At the r²SCAN+rVV10 level, Zr(NMe2)4 adsorbed on bare Cu(111) (adsorbed as the whole molecule, 0.67 per square nanometre) (remark: this method missed its lab check) shows an adsorbate binding energy E_b (more negative = stronger binding) of -2.12 eV.
At the HSE06-D3//r²SCAN+rVV10 level, AlMe2Cl adsorbed on diamond(100)-(2×1), with one H on each dimer atom (adsorbed as the whole molecule, 0.99 per square nanometre) (remark: not checked against measurements; counts from the monomer, though the vapour can be largely dimers) shows an adsorbate binding energy E_b (more negative = stronger binding) of -0.51 eV.
According to rev-vdW-DF2//r²SCAN+rVV10, BuPO3H2 adsorbed on α-cristobalite SiO2(101) with 2.4 OSiMe3 and 2.4 OH per nm² (adsorbed as the whole molecule, 0.61 per square nanometre) (remark: not checked against measurements; distant slab atoms move, so it may depend on the cell's size; one of several forms of this termination) has an adsorbate binding energy E_b (more negative = stronger binding) of -1.20 eV.
At the HSE06-D3//r²SCAN+rVV10 level, O2/m-HfO2(-111) (clean surface) (adsorbed as the whole molecule, 0.76 per square nanometre) (remark: not checked against measurements) shows an adsorbate binding energy E_b (more negative = stronger binding) of -0.19 eV.